{"formula": "Ca₂NNiPt", "sg": "P4/mmm", "xc": "r²SCAN", "E_form [eV per atom]": -0.80}
{"formula": "Al₄Y₃Zn₂", "sg": "C2/m", "xc": "r²SCAN", "E_form [eV per atom]": -0.53}
{"formula": "Sc2NiAgC", "sg": "P4/mmm", "xc": "r²SCAN", "E_form [eV per atom]": -0.42}
{"formula": "Ba₂Bi₂CuF₁₄Mg", "sg": "C2/c", "xc": "r²SCAN+U", "E_form [eV per atom]": -3.13}
{"formula": "RbCu₂(CN)₃·H₂O", "sg": "P2₁/c", "xc": "r²SCAN+rVV10", "E_form [eV per atom]": -0.27}
{"formula": "BrIK", "sg": "C2/m", "xc": "r²SCAN+rVV10", "E_form [eV per atom]": -1.30}
{"formula": "BiF₁₁Y₂", "sg": "Ibam", "xc": "r²SCAN", "E_form [eV per atom]": -3.32}
{"formula": "Cs₂KO₅Pu", "sg": "Immm", "xc": "r²SCAN", "E_form [eV per atom]": -2.23}
{"formula": "AgCl₆Ra₂", "sg": "P2₁/c", "xc": "r²SCAN+rVV10", "E_form [eV per atom]": -2.17}
{"formula": "Ni₅Ti₄Zn", "sg": "P4/mmm", "xc": "r²SCAN", "E_form [eV per atom]": -0.34}
{"formula": "C13H13N3O4", "sg": "P21", "xc": "r²SCAN+rVV10", "E_form [eV per atom]": -0.21}
{"formula": "PbPtRb", "sg": "C2/m", "xc": "r²SCAN", "E_form [eV per atom]": -0.32}
{"formula": "CoCr₂Se₄", "sg": "Fd3̄m", "xc": "r²SCAN", "E_form [eV per atom]": -0.71}
{"formula": "AuNbTi₂", "sg": "P4/mmm", "xc": "r²SCAN", "E_form [eV per atom]": -0.25}
{"formula": "IrRh₂Y", "sg": "R3̄m", "xc": "r²SCAN", "E_form [eV per atom]": -0.58}
{"formula": "Au₆GaZn₅", "sg": "Cmmm", "xc": "r²SCAN", "E_form [eV per atom]": -0.19}